With DFT-PBEsol, we obtain for CaPd2 [Imma] a volume per atom of 20 Å³ per atom.

Calculations on Sr4CaTe5 [I4/mmm] with DFT-r2SCAN yield a volume per atom of 37 Å³ per atom.

Calculations on Sr4AgAu3P2Sb2 [Imm2] with DFT-PBEsol yield a volume per atom of 25 Å³ per atom.

Calculations on Al2Ga2PAs2Sb [P1] with DFT-PBEsol yield a volume per atom of 23 Å³ per atom.